According to r²SCAN with half a core hole, an O atom (neighbours Ga at 1.81 Å (which has 4 O), Zn at 1.97 Å (4 O), In at 2.08 Å (6 O)) in InGaZnO₄ in the amorphous state (defect-free, quenched sample 6, 1 eV broadening, energy scale calibrated to ZnO's measured peak) (remark: not checked against measurements; a learned potential made the glass) has a maximum cross-section σ_max of the 1st of 3 O K-edge absorption peaks of 1.04 Mb, an oxygen K-edge photoabsorption cross section at peak 2 of 3 of 1.02 Mb and an O K-edge absorption cross section at the 3rd of 3 peaks of 0.49 Mb.
At the r²SCAN with a full core hole level, an O atom (neighbours Zn at 1.98 Å (which has 4 O), In at 2.12 Å (5 O), In at 2.17 Å (5 O), In at 2.26 Å (6 O)) in amorphous In-Ga-Zn oxide (In:Ga:Zn = 5:1:3) (defect-free, quenched sample 4, 1 eV broadening, energy scale calibrated to ZnO's measured peak) (remark: not checked against measurements; a learned potential made the glass) shows a maximum cross-section σ_max of the 1st of 3 O K-edge absorption peaks of 1.14 Mb, an oxygen K-edge photoabsorption cross section at peak 2 of 3 of 0.64 Mb and an O K-edge absorption cross section at the 3rd of 3 peaks of 0.66 Mb.
According to r²SCAN with half a core hole, an O atom (neighbours In at 2.06 Å (which has 6 O), In at 2.15 Å (5 O), In at 2.19 Å (5 O)) in amorphous 3:1:1 indium-gallium-zinc oxide (defect-free, quenched sample 2, 1 eV broadening, energy scale calibrated to ZnO's measured peak) (remark: not checked against measurements; a learned potential made the glass) has a maximum cross-section σ_max of the 1st of 2 O K-edge absorption peaks of 1.26 Mb and an oxygen K-edge photoabsorption cross section at peak 2 of 2 of 1.00 Mb.
At the r²SCAN with half a core hole level, an O atom (neighbours Zn at 1.97 Å (which has 4 O), Ga at 1.98 Å (5 O), Zn at 2.01 Å (4 O), Zn at 2.05 Å (4 O)) in amorphous 1:1:4 indium-gallium-zinc oxide (defect-free, quenched sample 2, 1 eV broadening, energy scale calibrated to ZnO's measured peak) (remark: not checked against measurements; a learned potential made the glass) shows a maximum cross-section σ_max of the 1st of 3 O K-edge absorption peaks of 1.01 Mb, an oxygen K-edge photoabsorption cross section at peak 2 of 3 of 1.01 Mb and an O K-edge absorption cross section at the 3rd of 3 peaks of 0.93 Mb.
At the r²SCAN with a full core hole level, an O atom (neighbours Zn at 1.92 Å (which has 5 O), In at 2.07 Å (5 O), In at 2.10 Å (6 O)) in amorphous 3:1:2 indium-gallium-zinc oxide (defect-free, quenched sample 1, 1 eV broadening, energy scale calibrated to ZnO's measured peak) (remark: not checked against measurements; a learned potential made the glass) shows a maximum cross-section σ_max of the 1st of 3 O K-edge absorption peaks of 0.74 Mb, an oxygen K-edge photoabsorption cross section at peak 2 of 3 of 0.86 Mb and an O K-edge absorption cross section at the 3rd of 3 peaks of 0.49 Mb.
According to r²SCAN with half a core hole, an O atom (neighbours Ga at 1.79 Å (which has 4 O), In at 2.10 Å (5 O), In at 2.20 Å (6 O)) in amorphous In-Ga-Zn oxide (In:Ga:Zn = 1:2:1) (defect-free, quenched sample 1, 1 eV broadening, energy scale calibrated to ZnO's measured peak) (remark: not checked against measurements; a learned potential made the glass) has a maximum cross-section σ_max of the 1st of 2 O K-edge absorption peaks of 0.90 Mb and an oxygen K-edge photoabsorption cross section at peak 2 of 2 of 0.92 Mb.
At the LAK with a full core hole on r²SCAN geometries level, an O atom (neighbours Ga at 1.87 Å (which has 5 O), Ga at 1.88 Å (5 O), In at 2.35 Å (6 O)) in amorphous In-Ga-O with In:Ga = 3:1 (defect-free, quenched sample 1, 1 eV broadening, energy scale calibrated to ZnO's measured peak) (remark: not checked against measurements; a learned potential made the glass) shows a maximum cross-section σ_max of the 1st of 4 O K-edge absorption peaks of 1.03 Mb, an oxygen K-edge photoabsorption cross section at peak 2 of 4 of 0.72 Mb, an O K-edge absorption cross section at the 3rd of 4 peaks of 0.59 Mb and a peak absorption cross section σ_peak at the oxygen K edge (4th peak out of 4) of 0.55 Mb.
At the r²SCAN with half a core hole level, an O atom (neighbours Ga at 1.85 Å (which has 4 O), In at 2.14 Å (4 O), Zn at 2.14 Å (4 O), Zn at 2.16 Å (5 O); 2.4 Å from the defect) at an O vacancy (charge +2; the missing O was bonded to 1 In, 1 Ga and 2 Zn; nearest metals In at 2.4 Å, Zn at 2.5 Å, Zn at 2.8 Å, Ga at 3.0 Å and Ga at 3.3 Å) in amorphous 1:3:2 indium-gallium-zinc oxide (1 eV broadening, energy scale calibrated to ZnO's measured peak) (remark: not checked against measurements; a learned potential made the glass) shows a maximum cross-section σ_max of the 1st of 4 O K-edge absorption peaks of 1.20 Mb, an oxygen K-edge photoabsorption cross section at peak 2 of 4 of 1.17 Mb, an O K-edge absorption cross section at the 3rd of 4 peaks of 0.54 Mb and a peak absorption cross section σ_peak at the oxygen K edge (4th peak out of 4) of 0.42 Mb.